Computed values

At the DFT (r2SCAN) level, rhombohedral Pt3Au2 (R-3m, #166) shows a first-neighbor distance r(Pt–Pt) of 2.80 Å and a first-neighbor distance r(Au–Au) of 2.81 Å.

At the DFT (r2SCAN) level, rhombohedral YBi3Ru4O14 (R-3m, #166) shows a volume magnetization μ0M of 0.013 T and a spin polarisation P(EF) of -19 %.

According to r2SCAN+rVV10, monoclinic C22H16O2 (Pc, #7) has an avg. Bader vol. (C) of 10.6 Å^3, an avg. Bader vol. (H) of 6.6 Å^3 and an avg. Bader vol. (O) of 15.7 Å^3.

At the hybrid DFT (HSE06) level, orthorhombic Ag2CuBrCl2 (Cmc2_1, #36) shows a theoretical bandgap energy of 2.31 eV.